{"formula": "IrMoO5", "sg": "Amm2", "case": "-0.8% biaxial strain in the (001) plane", "xc": "GGA-PBEsol", "remark": "doubtful", "E(ε) − E(0) [meV/atom]": 3.342}
{"formula": "Nb4TaCN4", "sg": "Amm2", "case": "sheared by +1.5% between the [010] and [100] axes", "xc": "PET-OMAD-S (machine-learned potential)", "E(ε) − E(0) [meV/atom]": 1.307, "τ [GPa]": 2.557}
{"formula": "Ga3AlN4", "sg": "Cm", "case": "-2% biaxial strain in the (010) plane", "xc": "GFN1-xTB (tight binding)", "E(ε) − E(0) [meV/atom]": 6.479, "average in-plane normal stress (+ tensile, − compressive) [GPa]": -4.133}
{"formula": "LuYSe2F2", "sg": "R-3m", "case": "(0001) in-plane biaxial strain of +0.8%", "xc": "MACE-MPA-0 (machine-learned potential)", "E(ε) − E(0) [meV/atom]": 1.330, "average in-plane normal stress (+ tensile, − compressive) [GPa]": 1.236}
{"formula": "SnSi4Ge5", "sg": "Imm2", "case": "+1% biaxial strain in the (001) plane", "xc": "GGA-PBEsol", "E(ε) − E(0) [meV/atom]": 1.601, "average in-plane normal stress (+ tensile, − compressive) [GPa]": 1.249}
{"formula": "NbO", "sg": "Pm-3m", "case": "(001) in-plane biaxial strain of -2%", "xc": "MACE-MPA-0 (machine-learned potential)", "E(ε) − E(0) [meV/atom]": 17.77, "average in-plane normal stress (+ tensile, − compressive) [GPa]": -11.82}
{"formula": "InCdScO4", "sg": "Imma", "case": "uniaxial [100] strain of +3%", "xc": "GGA-PBE", "E(ε) − E(0) [meV/atom]": 5.384, "longitudinal stress in uniaxial tension (+) or compression (−) [GPa]": 4.221}
{"formula": "AgW2", "sg": "Fmmm", "case": "uniaxial [100] strain of -0.75%", "xc": "EAM (force field)", "E(ε) − E(0) [meV/atom]": 0.749, "longitudinal stress in uniaxial tension (+) or compression (−) [GPa]": -1.880}
{"formula": "NbTaO5", "sg": "Pmm2", "case": "sheared by +3.6% between the [100] and [010] axes", "xc": "LDA", "E(ε) − E(0) [meV/atom]": 0.824, "τ [GPa]": 0.554}
{"formula": "Al2MgH8", "case": "freestanding sheet, both in-plane lattice constants changed by +1%", "xc": "PET-OMAD-S (machine-learned potential)", "E(ε) − E(0) [meV/atom]": 0.553, "average in-plane stress σ_2D (+ tensile, − compressive) [N/m]": 0.385}
{"formula": "β-V2Mn2O7", "sg": "C2/m", "case": "uniaxial [100] strain of +3%", "xc": "SevenNet-0 (machine-learned potential)", "E(ε) − E(0) [meV/atom]": 1.337, "longitudinal stress in uniaxial tension (+) or compression (−) [GPa]": 1.107}
{"formula": "Li2TaNbO6", "sg": "R3", "case": "+1.5% biaxial strain in the (11-20) plane", "xc": "CHGNet 0.3.0 (machine-learned potential)", "E(ε) − E(0) [meV/atom]": 2.861, "average in-plane normal stress (+ tensile, − compressive) [GPa]": 2.685}
{"formula": "MoTe2", "case": "sheet, +1% uniaxial strain in its plane, at right angles to a shortest lattice vector", "xc": "PET-MAD-S 1.6 (machine-learned potential)", "E(ε) − E(0) [meV/atom]": 0.772, "uniaxial stress (tension positive) [N/m]": 0.729}
{"formula": "ZnK4P2", "sg": "R-3m", "case": "(0001) in-plane biaxial strain of +3%", "xc": "GGA-PBEsol", "E(ε) − E(0) [meV/atom]": 7.163, "average in-plane normal stress (+ tensile, − compressive) [GPa]": 1.086}
{"formula": "ZrO2", "sg": "P42/nmc", "case": "(110) in-plane biaxial strain of -3.6%", "xc": "GGA-PBE", "E(ε) − E(0) [meV/atom]": 39.77, "average in-plane normal stress (+ tensile, − compressive) [GPa]": -16.39}
{"formula": "AlGa3Sb2As2", "sg": "Pmm2", "case": "+3% biaxial (100) strain at constant perpendicular cell length", "xc": "GGA-PBEsol", "E(ε) − E(0) [meV/atom]": 18.59, "average in-plane normal stress (+ tensile, − compressive) [GPa]": 3.718}
{"formula": "SnGeSi6", "sg": "Amm2", "case": "uniaxial [010] strain of -0.8%", "xc": "r²SCAN", "E(ε) − E(0) [meV/atom]": 0.682, "longitudinal stress in uniaxial tension (+) or compression (−) [GPa]": -1.217}
{"formula": "FeNiB2", "sg": "Pmn21", "case": "+2% biaxial strain in the (001) plane", "xc": "LDA", "E(ε) − E(0) [meV/atom]": 9.780, "average in-plane normal stress (+ tensile, − compressive) [GPa]": 10.07}
{"formula": "CuAuCsCl3", "sg": "Ama2", "case": "uniaxial [100] strain of -1.6%", "xc": "PET-MAD-S 1.6 (machine-learned potential)", "E(ε) − E(0) [meV/atom]": 0.674, "longitudinal stress in uniaxial tension (+) or compression (−) [GPa]": -0.479}
{"formula": "TiHfSr2O6", "sg": "P4/mmm", "case": "uniaxial [100] strain of +1%", "xc": "PET-OMat-S (machine-learned potential)", "E(ε) − E(0) [meV/atom]": 1.030, "longitudinal stress in uniaxial tension (+) or compression (−) [GPa]": 2.460}
{"formula": "vacancy-ordered double perovskite PtCs2I6", "case": "(001) in-plane biaxial strain of +2.4%", "xc": "GGA-PBEsol", "E(ε) − E(0) [meV/atom]": 1.862, "average in-plane normal stress (+ tensile, − compressive) [GPa]": 0.292}
{"formula": "ZnS", "sg": "P3m1", "case": "-2.4% uniaxial strain along [0001]", "xc": "Stillinger-Weber (force field)", "E(ε) − E(0) [meV/atom]": 2.546, "longitudinal stress in uniaxial tension (+) or compression (−) [GPa]": -1.787}
{"formula": "ZrTiN2", "sg": "P4/mmm", "case": "-1.2% biaxial strain in the (001) plane", "xc": "MACE-MPA-0 (machine-learned potential)", "E(ε) − E(0) [meV/atom]": 5.618, "average in-plane normal stress (+ tensile, − compressive) [GPa]": -6.946}
{"formula": "RhRu11", "sg": "Amm2", "case": "(010) in-plane biaxial strain of -1.2%", "xc": "GFN1-xTB (tight binding)", "E(ε) − E(0) [meV/atom]": 5.832, "average in-plane normal stress (+ tensile, − compressive) [GPa]": -5.887}